DFT results

We ran LAK on r2SCAN geometries on a Zn atom (bonded to 4 O; 3.57 Å from the defect) at an O vacancy (charge 0; the missing O was bonded to 1 In, 1 Ga and 2 Zn; nearest metals Ga at 1.7 Å, In at 1.9 Å, Zn at 2.0 Å, Zn at 2.6 Å and Ga at 2.8 Å) in amorphous phase of In-Ga-Zn-O with 2:1:3 cation stoichiometry (remark: such values missed their lab check; a learned potential made the glass; it may ionize in a larger cell) and found that its quadrupole coupling C_Q of ⁶⁷Zn is 26.8 MHz.
When isolated Mo atom on a suspended pristine 1H-WSe2 monolayer is calculated with r2SCAN+rVV10 (remark: not checked against measurements; a trap on the path costs more to leave; assumes that the spin changes freely), the barrier to pass through the sheet from where it lands is 1.22 eV.
When the ligand transfer Cl* + Hacac → acac* + HCl, which hands acac to a top Mg atom (originally bonded to 5 Cl) on MgCl2(10-14) (in-plane supercell area: 1.56 nm2) is calculated with ωB97M-V//r2SCAN+rVV10 (remark: not checked against measurements), the adsorption energy before reaction (negative if bound) is -1.37 eV, the reaction energy (from the separated reactants to the separated products) is -0.23 eV and the reaction energy (from the separated reactants to the adsorbed products, before desorption) is 0.17 eV.
We ran ωB97X-D3(BJ) on the gas-phase ligand exchange ScCp3 + Al(CH3)3 → Sc(CH3)Cp2 + Al(CH3)2Cp and found that its reaction entropy at 298 K and 1 bar is 43.7 J/(mol K) and its zero-point contribution to the reaction enthalpy is -3.9 kJ/mol.
When Fe on Zn's site in ZnInGaO4 (R3m) (ordered model, charge +1, 5 unpaired electrons) is calculated with r2SCAN meta-GGA, the distance from Fe to O (the nearest O) is 1.92 Å, the stretching force constant between Fe and O (the nearest O) is 8.1 eV/Å², the distance from Fe to O (the 2nd to 4th nearest O) is 1.92 Å, the stretching force constant between Fe and O (the 2nd to 4th nearest O) is 8.7 eV/Å², the distance from Fe to O (the 5th nearest O) is 2.38 Å and the stretching force constant between Fe and O (the 5th nearest O) is -1.1 eV/Å².
When a Zn atom (bonded to 4 O; 3.75 Å from the defect) at an O vacancy (charge 0; the missing O was bonded to 3 In; nearest metals In at 1.3 Å, In at 1.9 Å, In at 2.6 Å, In at 3.6 Å and Zn at 3.8 Å) in amorphous phase of In-Ga-Zn-O with 3:1:2 cation stoichiometry is calculated with HSE06 on r2SCAN geometries (remark: such values missed their lab check; a learned potential made the glass), the quadrupole coupling C_Q of ⁶⁷Zn is -29.1 MHz.
When vacancy-assisted Ag migration in AlTi2C (P63/mmc) (Al-site substitutional–vacancy pair, vacancy also on the Al site) is calculated with r2SCAN meta-GGA, the Bader charge of Ag (in the lowest state) is -1.37 e, the magnetic moment of Ag (in the lowest state) is 0.0 μB, the relaxation volume (in the lowest state) is 1.8 Å³, the shortest Ag-Ti distance (in the lowest state) is 2.88 Å and the shortest Ag-Al distance (in the lowest state) is 3.00 Å.
We ran LAK on r2SCAN geometries on an O vacancy (charge +1; the missing O was bonded to 3 In and 1 Ga; nearest metals Ga at 1.8 Å, In at 2.3 Å, In at 2.4 Å, In at 3.2 Å and In at 3.7 Å) in amorphous indium gallium oxide with an atomic In:Ga ratio of 3:1 (remark: not checked against measurements; a learned potential made the glass; it may ionize in a larger cell; this form is never the stable one in HSE06) and found that its standard deviation of the whole ESR pattern from In, Ga and H hyperfine splittings is 71.4 mT, its standard deviation of the whole ESR pattern from In, Ga and H hyperfine splittings (without the nucleus that adds most) is 34.0 mT and its participation ratio of the spin (as a share of a cell of about 180 atoms) is 0.050.
We ran RPBE at r2SCAN's lattice on the C_O–Cu_i complex in monoclinic HfO2 (charge -1, at a 4-fold site of O, C1 symmetry, local vibrational mode: the only one) (remark: its lab check passed, but had no case like this; may lie within the host's longitudinal optical band) and found that its harmonic wavenumber is 854 cm-1.
When gaseous Hf(MeCp)(NMe2)2 (name: bis(dimethylamido)(methylcyclopentadienyl)hafnium) is calculated with ωB97M-V//ωB97X-D3(BJ), the change in the cation's energy on relaxing from the neutral's geometry is -0.27 eV.
We ran RPBE on rescaled r2SCAN geometries on a free-standing 0.63 nm thick (110) film of RhAl (Pm-3m) (3 atomic layers, with 8 F atoms/nm² adsorbed in an ordered layer on the top face, 300 K, current along [1-10]) (remark: not checked against measurements) and found that its ballistic conductance per width is 3.00 G₀/nm, its ballistic conductance per cross-sectional area is 0.363 ×10¹⁵ S/m², its ratio to the bulk's ballistic conductance per area is 0.865, its ratio to the bulk's conductivity (at the same constant relaxation time) is 0.641 and its ratio to the clean film's ballistic conductance (along the same crystal direction) is 0.548.
When the reaction Mo(PhEt)* + O* → Mo* + cyclo[C(CH2CH3)(O)CHCHCHCHCH]* on Mo(321) (PhEt: ethylbenzene) is calculated with RPBE//rev-vdW-DF2 (remark: the saddle is only one stage's, and another may be higher; the barrier may be too low, as DFT didn't follow the whole path; DFT didn't follow the whole path), the activation barrier from the separately adsorbed reactants is 2.39 eV.
When an O atom (in C4CrO4; bonded to C, and to Ru of the surface; O-C 1.22 Å, O-surface Ru 2.19 Å) of reacted Cr(CO)6 (split into C4CrO4 (on Ru) and 2 × CO (on Ru)) on clean Ru(0001) (areal coverage of 0.99 per square nanometer) is calculated with RPBE ΔSCF on r2SCAN+rVV10 geometries (remark: its lab check passed, but had no case like this; other products may be lower), the core-level O 1s binding energy (from the Fermi level, calibrated to one measured line) is 530.90 eV.
When the gas-phase dissociative electron attachment e⁻ + SiH2(SMe) → SiH(SMe)⁻ + H is calculated with B2GP-PLYP-D3(BJ)//ωB97X-D3(BJ) (remark: not checked against measurements), the thermochemical threshold energy at 0 K is 1.55 eV.
We ran r2SCAN+rVV10 on rescaled r2SCAN geometries on the Cl_i defect in TaN (P-62m) (competing low-energy geometry, Cl_N plus the kicked-out N in an off-lattice position, Cl coordination: 5 Ta + 6 N, d(Cl–nearest ideal N site) = 0.16 Å) (remark: not checked against measurements; the small cell strains the interstitial, raising its energy) and found that its relative energy (above r2SCAN's most stable site, which has Cl next to 5 Ta and 3 N, host N displaced off the lattice sites; without zero-point energy) is 0.09 eV.
We ran PBE0-D3(BJ)//ωB97X-D3(BJ) on the gas-phase dissociative electron attachment e⁻ + Zn(OH)(hfac) → Zn(hfac)⁻ + OH (hfac: hexafluoroacetylacetonato) (remark: not checked against measurements) and found that its thermochemical threshold energy at 0 K is 1.63 eV.
We ran HSE06 on r2SCAN geometries on an O atom (neighbours Zn at 1.95 Å (which has 4 O), Zn at 1.96 Å (4 O), Zn at 2.05 Å (4 O), In at 2.23 Å (6 O); 2.9 Å from the defect) at an O vacancy (charge +2; the missing O was bonded to 2 In and 2 Zn; nearest metals In at 2.0 Å, Zn at 2.3 Å, Zn at 2.3 Å, In at 3.0 Å and Zn at 3.4 Å) in amorphous In-Ga-Zn oxide (In:Ga:Zn = 3:1:1) (remark: such values missed their lab check; a learned potential made the glass; includes a lasting rearrangement of the glass) and found that its quadrupole coupling C_Q of ¹⁷O is -2.91 MHz and its field-gradient asymmetry η is 0.14.
We ran RPBE on r2SCAN geometries on the silicon recoil atom in SiGe (F-43m) (PKA coordinated by 4 Ge, 144-atom supercell, 0 K, recoil about 3° off [110] and 38° from the direction to a bonded neighbor, impact parameter 0.2 Å with the Si atom 3.9 Å ahead, single trajectory, PKA energy 20.6 eV) (remark: not checked against measurements) and found that its potential energy over the perfect crystal's (at the trajectory's highest frame) is 13.76 eV.
When Heusler InZrCu2 (structure optimized with r2SCAN) is calculated with r2SCAN + SOC, the product ρλ of resistivity and mean free path (constant mean free path) is 13.1 ×10⁻¹⁶ Ω m².
When the gas-phase dissociation HfCl(NMe2)2⁻ → HfCl(NMe2) + NMe2⁻ is calculated with ωB97M-V//ωB97X-D3(BJ) (remark: not checked against measurements; the spin-orbit correction may lower a closed shell slightly too much), the dissociation energy at 0 K is 3.78 eV.
We ran r2SCAN ΔSCF on an In atom (with a share of the trapped electrons; neighbours O at 2.08, 2.15, 2.24, 2.41 and 2.48 Å; nearest metal Ga at 2.58 Å; 1.77 Å from the defect) at an O vacancy holding one H (charge -1; as H on metal; the missing O was bonded to 1 In and 3 Zn; nearest metals Ga at 1.5 Å, In at 1.8 Å, Zn at 2.5 Å, Zn at 2.6 Å and Zn at 3.3 Å) in amorphous In-Ga-Zn oxide (In:Ga:Zn = 1:1:4) (remark: not checked against measurements; a learned potential made the glass; metals trap two of the electrons, and in HSE06 such forms are almost never as stable as charge +1; without the cell's charged background, about 0.2 eV higher per unit of positive charge) and found that its core-level In 3d binding-energy shift (relative to its element's mean in the defect-free film) is -0.53 eV.
When the Al-terminated θ-CuAl2(110)/Al2-terminated θ-CuAl2(110) interface with 11.5 × 10¹⁴ Cl atoms/cm² (stacking from bottom to top, close-packed rows parallel) is calculated with LAK + Landauer transport (remark: the same calculation in r2SCAN missed its lab check on sharp joins of pure metals; an idealized interface; may not be converged; tunneling, so only an order of magnitude; a lower structure may exist), the specific resistance is 2320 fΩ m², the mean electron reflection probability is 100 % and the Landauer conductance per area is 0.0004309 ×10¹⁵ S/m².
We ran r2SCAN+rVV10//rev-vdW-DF2 on the Al(CH3)2Br* → Al(CH3)2* + Br* step on the Al-terminated γ-TiAl(110) slab (remark: this method puts whole depositions too far uphill; the slab's lower magnetic state isn't used) and found that its reaction energy (each species adsorbed separately) is 0.41 eV.
We ran r2SCAN ΔSCF on r2SCAN+rVV10 geometries on a Cl atom (bonded to Hf, and to Al of the surface; Cl-Hf 2.56 Å, Cl-surface Al 2.29 Å) of intact adsorbed HfCl4 on pristine α-Al2O3(0001) (areal coverage of 0.73 per square nanometer) (remark: its lab check passed, but had no case like this; at best metastable, as a reacted form is lower) and found that its core-level Cl 2p3/2 binding energy (from the vacuum level of the adsorbate-free surface, calibrated to one measured line) is 205.15 eV.